{"compound": "tetragonal MgAg5Zn", "space_group": "P4/mmm", "system": "neutral Zn-on-Ag antisite defect (Zn_{Ag}) (11-fold site), 28 atoms per supercell, pure elements as reference", "method": "HSE", "remark": "doubtful: it includes the strain energy of another functional's geometry", "E_f [eV]": 0.06}
{"compound": "monoclinic In6Al2N5P3", "space_group": "Cm", "system": "neutral interstitial N (N_{i}), 32 atoms per supercell, pure elements as reference", "method": "LDA", "remark": "doubtful: it includes the strain energy of another functional's geometry", "E_f [eV]": 1.76}
{"compound": "SbTeCl", "system": "neutral Te-on-Cl antisite defect (Te_{Cl}) in a sheet, 36 atoms per supercell, pure elements as reference", "method": "r²SCAN", "E_f [eV]": 1.86}
{"compound": "cubic AgCu4In", "space_group": "F-43m", "system": "neutral In-on-Cu antisite defect (In_{Cu}), 24 atoms per supercell, pure elements as reference", "method": "r²SCAN", "remark": "doubtful", "E_f [eV]": 0.27}
{"compound": "Cs2Al2P2O9", "space_group": "P-1", "system": "neutral Al vacancy, 45-atom cell, from the pure elements", "method": "MS0", "remark": "doubtful: it includes the strain energy of another functional's geometry", "E_f [eV]": 12.36}
{"compound": "monoclinic La2Ag2Sn3", "space_group": "P21/m", "system": "neutral vacancy on the La sublattice (V_{La}) (12-fold site), 28 atoms per supercell, pure elements as reference", "method": "LDA", "remark": "doubtful: it includes the strain energy of another functional's geometry", "E_f [eV]": 3.74}
{"compound": "rhombohedral LuScB2O6", "space_group": "R-3", "system": "neutral vacancy on the Lu sublattice (V_{Lu}), 40 atoms per supercell, pure elements as reference", "method": "SevenNet-0 (machine-learned potential)", "E_f [eV]": 13.97}
{"compound": "SnPtS4", "space_group": "P3m1", "system": "neutral Sn interstitial, 24-atom cell, from the pure elements", "method": "rev-vdW-DF2", "E_f [eV]": 0.88}